Simulation summary

| Formula | Space group | Method | Debye temperature from elastic constants [K] |
|---|---|---|---|
| Rb₂Mg₂AsBi | P4mm, #99 | DFT (PBEsol) | 190.2 |